Computed values

Within r²SCAN+rVV10, a short-circuited Ru(0001)/Hf0.5Zr0.5O2(111)/Ru(0001) capacitor with a polar Pca2_1 film (6 cation planes thick, ordered alloy, hcp Ru strained to fit the film, abrupt single-domain model, polarization counted from cubic fluorite, polarized from bottom to top, with one added O atom in the top electrode, one per 45 Å², neutral cell) (remark: not checked against measurements) is found to have a formation energy of the added O (relative to O2 at 0 K, uncorrected) of 0.01 eV, a net electrons gained by the bottom electrode's host atoms from the defect (QTAIM) of 0.00, a defect-to-top-electrode electron transfer (Bader, electrode atoms only) of -0.87, a Bader charge of the added O of -0.89 e and a depth of the added O past the electrode's first metal plane of 1.32 Å.
an added Cu atom in a-SiO2 (defect charge +1, ensemble average over cells) was studied in r2SCAN meta-GGA (remark: this method missed its lab check; a learned potential made the glass), where its diffusion barrier for 10 Å of travel starting at the global-minimum site equals 0.75 eV.
Within transition-state theory on rev-vdW-DF2//r²SCAN+rVV10, the reaction Mo(MeCp)(CO)2(NO) → Mo(MeCp)(CO)2* + NO* (Mo(MeCp)(CO)2(NO) = dicarbonyl(methylcyclopentadienyl)(nitrosyl)molybdenum) on clean Ru(0001) surface (at a gas pressure of 10 Pa, in a 1.01 nm² simulation cell) (remark: this method missed its lab check on sticking probabilities; with estimated vibrations) is found to have a log10 of the forward rate constant from the adsorbed state (s⁻¹) at 250 °C of 7.5.
Within HSE06 hybrid DFT, wurtzite-structure GaN containing 25 at.% beryllium and 25 at.% silicon relative to total cations (zero stress, one Ga24Be12Si12N48 special quasirandom structure (SQS)) (remark: the same calculation in r2SCAN+rVV10 missed its lab check) is found to have an ε∞ perpendicular to c of 4.72 and an optical dielectric constant along the c-axis of 4.85.
gaseous RhO(OH)⁻ (quartet, anion of: hydroxooxorhodium) was studied in B2GP-PLYP-D3(BJ)//ωB97X-D3(BJ) (remark: the doublet is spin-contaminated, so the true gap may differ much), where its E_elec(S = 1/2) − E_elec(S = 3/2) equals 0.29 eV.
Within HISS, the N_O defect in amorphous Ga2O3 (site: O, original bonds: O–Ga 1.86 Å, O–Ga 1.90 Å, O–Ga 1.92 Å) (remark: a learned potential made the glass; not checked against measurements, and a related check on crystals missed; a single hole may be bound too weakly; one site in one model) is found to have a transition level ε(1+/0) measured down from the CBM of 1.79 eV, a transition level ε(0/1-) measured down from the CBM of 1.86 eV, a transition level ε(1+/0) measured from the VBM of 2.54 eV and a transition level ε(0/1-) measured from the VBM of 2.47 eV.
the gas-phase dissociative ionization e⁻ + EtCOOH → CH3CH2CO⁺ + OH + 2 e⁻ (parent molecule: propionic acid) was studied in PBE0-D3(BJ)//ωB97X-D3(BJ), where its thermochemical threshold at 0 K equals 11.45 eV.
Within transition-state theory on ωB97M-V//r²SCAN+rVV10, tricarbonyl(2,3-dimethylbutadiene)ruthenium adsorbed on a full inhibitor layer of bis(dimethylamino)dimethylsilane (bound by SiMe2(NMe2)2 + H* → SiC4H12N* + C2H7N; 0.7 per nm²) on methylated amorphous SiO2 (a model of SiOCH), with 2.8 Si-CH3 and 1.4 OH per nm² (1.45 nm² cell, gas at 10 Pa) (remark: not checked against measurements; one patch of a glass that a learned potential made; the slab may have a lower form; with estimated vibrations) is found to have a log10 of the equilibrium fractional coverage of the molecular (non-dissociated) precursor state at 250 °C, ignoring its reactions of -8.8.
Within optB88-vdW//rev-vdW-DF2, NH2 on the Al-terminated (100) surface of RuAl (remark: the same calculation in rev-vdW-DF2 missed its lab check) is found to have a formation energy ΔEf with respect to gaseous NH3 and H2 of -1.17 eV.
Within PBE0-D3(BJ)//ωB97X-D3(BJ), the gas-phase dissociation InMe(OSiMe3) → In(OSiMe3) + CH3 (remark: not checked against measurements) is found to have a dissociation energy at 0 K of 0.58 eV.
the gas-phase ion-pair formation e⁻ + BF2Cl → BFCl⁺ + F⁻ + e⁻ was studied in PBE0-D3(BJ)//ωB97X-D3(BJ) (remark: not checked against measurements), where its thermochemical threshold at 0 K equals 11.79 eV.
perovskite-phase SrSnO3 ((111)-oriented single-domain P21/c film, misfit strain um = -2%, pseudocubic axes ordered a ≤ b ≤ c, 0 K, fixed-strain boundary conditions) was studied in DFT-LDA (remark: not checked against measurements), where its lowest principal static dielectric constant equals 13.7, its second-largest eigenvalue of the total (electronic + ionic) dielectric tensor equals 14.6 and its largest principal component of the total (electronic + ionic) static dielectric tensor equals 15.7.
the gas-phase dissociation SiPh(OMe)⁻ → SiPh⁻ + OCH3 was studied in ωB97M-V//ωB97X-D3(BJ) (remark: not checked against measurements), where its energy change on dissociation at 0 K equals 4.03 eV.
the gas-phase ion-pair formation e⁻ + MoCp2(OH)2 → MoCp(OH)2⁺ + Cp⁻ + e⁻ was studied in B2GP-PLYP-D3(BJ)//ωB97X-D3(BJ) (remark: not checked against measurements; a ground state's spin is unsure), where its thermochemical threshold at 0 K equals 7.08 eV.
The etch step (*N)2(*NH)Si(OH) + H2O(g) → (*N)2Si(OH)2···*NH2 (H2O adding across the Si-N back bond (to *NH), with a neighbouring group of the surface as the proton's relay) on NH2/NH-terminated β-Si3N4(0001) (6.0 NH2/nm², 6.0 NH/nm²) (1.50 nm² supercell) was studied in HSE06-D3(BJ)//r²SCAN+rVV10 with a CCSD(T) cluster correction (remark: not checked against measurements), where its reactant adsorption energy (negative if bound) equals -0.51 eV and its ΔE_rxn from isolated reactants to product equals 1.10 eV.
Gd on Ge's site in α-GeTe (R3m) (in the growth that favours it most, with chemical potentials relative to the elements of -4.21 eV for Gd and 0 eV for Ge) was studied in r²SCAN+rVV10 with HSE06 band edges (remark: the guest's 4f shell is frozen; not checked against measurements), where its ΔEf(q = +1) with the Fermi energy at the VBM equals 0.86 eV, its ΔEf(q = -1) with the Fermi energy at the VBM equals 2.68 eV and its defect formation energy at mid-gap equals 1.22 eV.
The reaction [C2H6N]* + Ru(chd)(CO)3 → [C2H6N]Ru(chd)(CO)2* + CO (Ru(chd)(CO)3 = tricarbonyl(1,3-cyclohexadiene)ruthenium) at a full inhibitor layer of bis(dimethylamino)dimethylsilane (bound by SiMe2(NMe2)2 → SiC4H12N* + C2H6N*; 1.1 per nm²) on bare (100) face of TiN (at a gas pressure of 10 Pa, in a 1.78 nm² simulation cell) was studied in transition-state theory on r²SCAN+rVV10 (remark: not checked against measurements; a spectator ligand has slipped on or left its metal; from a constrained structure, not a true saddle; its electronic state is in doubt; the true top may be higher; with estimated vibrations), where its Arrhenius activation energy of the surface reaction starting from the adsorbed state at 250 °C equals 2.47 eV, its log10 of the pre-exponential factor for the reaction from the adsorbed state in s⁻¹ at 250 °C equals 13.1, its log10 of the forward rate constant from the adsorbed state (s⁻¹) at 250 °C equals -10.7, its log10 kr (reverse reaction, kr in s⁻¹) at 250 °C equals 2.8 and its log10 of the probability of reaction per gas-surface collision at 250 °C equals -20.9.
Within r²SCAN+rVV10, a C atom (in C9H17HfN2; bonded to 3 H and N; one of 4 alike) of the adsorbed product of the step O-H* + HfCp(NMe2)3 → O-Hf(C5H5)(NMe2)2* + HNMe2 on hydroxylated monoclinic HfO2(-111), with 2.3 terminal OH and 2.3 bridging OH per nm² (coverage 0.76 per nm²) (remark: the product may have lower forms) is found to have a C-H bond distance of 1.09 angstrom, a C-N bond distance of 1.48 angstrom and a height above the topmost non-hydrogen atom of the adsorbate-free surface of 1.2 angstrom.
Within DFT (PBEsol), fcc Au Σ5 (210)[001] symmetric tilt grain boundary (remark: the same calculation in r2SCAN missed its lab check) is found to have a specific grain boundary energy of 0.555 J/m².
the reaction Ta(NH3)Br4* → TaBr4* + NH3* on N-terminated ε-TaN(10-11) was studied in harmonic transition-state theory on r²SCAN+rVV10//rev-vdW-DF2 (remark: the same calculation in rev-vdW-DF2 missed its lab check on barriers), where its log10 kf(200 °C) in s⁻¹ equals -0.9, its log10 kf(300 °C) in s⁻¹ equals 1.6, its log10 kf(400 °C) in s⁻¹ equals 3.3 and its lg(k_rev/s⁻¹) at 300 °C, site-normalised, unit coverages equals -7.9.
Within PBE0-D3(BJ)/SMD//B3LYP-D4 with no outer waters, the conversion of aqueous [Sr(H2O)9]²⁺ to [Sr(C2H4NO2)(H2O)7]⁺ with uptake of one C2H4NO2⁻ and loss of 2 H2O (ligand, in any protonation state: glycinate) (remark: the same calculation in ωB97M-V/SMD missed its lab check; the method's mean absolute error on like measurements is 8.8 log units) is found to have a binding constant expressed as log10 K at 25 °C of 6.0.
Within r2SCAN meta-GGA, an O atom (bonded to 2 Ga and 1 Zn at 1.81 to 1.95 Å) in amorphous InGaZnO4 cooled from the melt at 3 K/ps (defect-free quenched configuration #4) (remark: such values missed their lab check; a learned potential made the glass) is found to have a ¹⁷O quadrupole coupling C_Q (eQV_zz/h) of 4.93 MHz and an asymmetry parameter of the nuclear quadrupole interaction of 0.68.
Within B2GP-PLYP-D3(BJ)//ωB97X-D3(BJ), the gas-phase dissociative ionization e⁻ + HfF4(SMe2) → HfF3(SMe2) + F⁺ + 2 e⁻ (remark: not checked against measurements) is found to have a thermochemical threshold at 0 K of 24.40 eV.
AlB2-type magnesium diboride (P6/mmm, No. 191) (r2SCAN-optimized geometry) was studied in HSE06 + Boltzmann transport with a constant relaxation time (remark: the same calculation in r2SCAN missed its lab check on Hall coefficients for a constant mean free path), where its initial slope dρ_H/dB of the ordinary Hall resistivity for B ∥ a at 295 K (negative if electron-like) equals -0.528 ×10⁻¹⁰ m³/C, its ordinary Hall resistivity per unit field ρH/B at 295 K for weak B along c (negative for electron-like conduction) equals 2.15 ×10⁻¹⁰ m³/C and its orientation-averaged normal Hall coefficient at 295 K (low field, negative for n-type conduction) equals 0.366 ×10⁻¹⁰ m³/C.